Simulation summary

According to HLE17, TlNaKPO₄ [I4̄, No. 82] (remark: doubtful) has a reciprocal of the direction-averaged inverse hole effective mass of 2.041 m₀.
According to r²SCAN, spinel Ga₂ZnO₄ (+1.5% (001) biaxial strain, out-of-plane dimension fixed) (remark: doubtful) has a reciprocal of the direction-averaged inverse hole effective mass of 1.619 m₀.
According to mBEEF, AlKSiO₄ [I4̄, No. 82] (under biaxial strain of -0.5% in the (001) plane) has a reciprocal of the direction-averaged inverse hole effective mass of 2.510 m₀ and a median energy of optical transitions of 13.95 eV.
According to rev-vdW-DF2, C₁₈H₁₀Cl₂ [P1̄, No. 2] (under 2 GPa) has a reciprocal of the direction-averaged inverse hole effective mass of 2.311 m₀.
According to GGA-PBEsol, MgK2SnS4 [P-42m] (on the lattice of MgAg2SnS4) has a reciprocal of the direction-averaged inverse hole effective mass of 1.829 m₀.
At the rVV10 level, r-BN [R3m] (+4.5% shear strain between [1-100] and [11-20]) (remark: doubtful) shows a reciprocal of the direction-averaged inverse hole effective mass of 0.942 m₀.
At the r²SCAN level, Pb₂CaTe₃ [Immm, No. 71] shows a reciprocal of the direction-averaged inverse hole effective mass of 0.183 m₀, an arithmetic mean of the Voigt and Reuss shear moduli of 24.72 GPa, a Young's modulus E in the Hill approximation of 61.90 GPa, a Poisson's ratio from the Hill-averaged bulk and shear moduli of 0.252 and a longitudinal acoustic velocity (polycrystalline average) of 3.322 km s⁻¹.
At the r2SCAN+D3(BJ) level, eriochalcite (H₄CuO₂Cl₂) (under 2.5 GPa) (remark: doubtful) shows a reciprocal of the direction-averaged inverse hole effective mass of 3.472 m₀.
At the r²SCAN level, In2Al6P5As3 [P3m1] shows a reciprocal of the direction-averaged inverse hole effective mass of 0.331 m₀.
According to HSE12, C₄H₁₆B₅NO₁₁ [P1, No. 1] (under biaxial strain of -0.75% in the (001) plane) (remark: doubtful) has a reciprocal of the direction-averaged inverse hole effective mass of 6.783 m₀.
According to r²SCAN, BaAg2SiO3Se [Cmm2] (-2% biaxial strain in the (100) plane) (remark: doubtful) has a reciprocal of the direction-averaged inverse hole effective mass of 1.570 m₀.
According to TASK, CaKSbCl₆ [P312, No. 149] (remark: doubtful) has a reciprocal of the direction-averaged inverse hole effective mass of 8.990 m₀.